PbMgI4 in P2/m | a fit to the RPA's screening (on r2SCAN's bands) | screening parameter: 1.13 Å⁻¹
RbGeBr3 in P21/m | a fit to the RPA's screening (on r2SCAN's bands) | screening parameter: 1.17 Å⁻¹
Cs₄ICl₃ in Im-3m | a fit to the RPA's screening (on r2SCAN's bands) | screening parameter: 1.23 Å⁻¹
AlLiSe₂ in Pna2₁ | a fit to the RPA's screening (on r2SCAN's bands) | screening parameter: 1.16 Å⁻¹
CdBr in P-3m1 | a fit to the RPA's screening (on r2SCAN's bands) | screening parameter: 1.18 Å⁻¹
Na₅N₃Cl₄ in R-3m | a fit to the RPA's screening (on r2SCAN's bands) | screening parameter: 1.26 Å⁻¹
Bi₂Sr₂S₅ in P-3m1 | a fit to the RPA's screening (on r2SCAN's bands) | screening parameter: 1.21 Å⁻¹
Li₄NaCl₅ in R-3m | a fit to the RPA's screening (on r2SCAN's bands) | screening parameter: 1.29 Å⁻¹
CdCl2 in R-3m | a fit to the RPA's screening (on r2SCAN's bands) | screening parameter: 1.31 Å⁻¹
K₄Rb₄I₇Br in P-43m | a fit to the RPA's screening (on r2SCAN's bands) | screening parameter: 1.18 Å⁻¹
LiNaCl₂ in R-3m | a fit to the RPA's screening (on r2SCAN's bands) | screening parameter: 1.27 Å⁻¹
Na₄TeI₂ in R-3m | a fit to the RPA's screening (on r2SCAN's bands) | screening parameter: 1.04 Å⁻¹
HfK₂O₃ in Pnma | a fit to the RPA's screening (on r2SCAN's bands) | screening parameter: 1.35 Å⁻¹
matlockite (PbClF) | a fit to the RPA's screening (on r2SCAN's bands) | screening parameter: 1.30 Å⁻¹
PbLiCl₃ in R3c | a fit to the RPA's screening (on r2SCAN's bands) | screening parameter: 1.23 Å⁻¹
CsICl₂ in R-3m | a fit to the RPA's screening (on r2SCAN's bands) | screening parameter: 1.22 Å⁻¹
KRbI₂ in Fm-3m | a fit to the RPA's screening (on r2SCAN's bands) | screening parameter: 1.18 Å⁻¹
TlCsF₂ in P2₁/m | a fit to the RPA's screening (on r2SCAN's bands) | screening parameter: 1.25 Å⁻¹
AlNaSe₂ in I4/mcm | a fit to the RPA's screening (on r2SCAN's bands) | screening parameter: 1.17 Å⁻¹
MgCs₃ICl₄ in I4/mcm | a fit to the RPA's screening (on r2SCAN's bands) | screening parameter: 1.20 Å⁻¹
BiI₂O₆Br in C2 | a fit to the RPA's screening (on r2SCAN's bands) | screening parameter: 1.25 Å⁻¹
Cs₃BrCl₂ in P4/mmm | a fit to the RPA's screening (on r2SCAN's bands) | screening parameter: 1.25 Å⁻¹
AlNaH₄ in I4₁/a | a fit to the RPA's screening (on r2SCAN's bands) | screening parameter: 1.15 Å⁻¹
BeZnS₂ in Pmc2₁ | a fit to the RPA's screening (on r2SCAN's bands) | screening parameter: 1.31 Å⁻¹
Pb₂CaI₆ in R-3m | a fit to the RPA's screening (on r2SCAN's bands) | screening parameter: 1.12 Å⁻¹
ZnBa₂AsN in P2₁/m | a fit to the RPA's screening (on r2SCAN's bands) | screening parameter: 1.21 Å⁻¹
LiAgF6 in P-31c | a fit to the RPA's screening (on r2SCAN's bands) | screening parameter: 1.30 Å⁻¹
CuAu-ordered InCuTe₂ | a fit to the RPA's screening (on r2SCAN's bands) | screening parameter: 1.16 Å⁻¹
4H-PbI₂ | a fit to the RPA's screening (on r2SCAN's bands) | screening parameter: 1.11 Å⁻¹
BiLi₂Rb in Pmmn | a fit to the RPA's screening (on r2SCAN's bands) | screening parameter: 1.05 Å⁻¹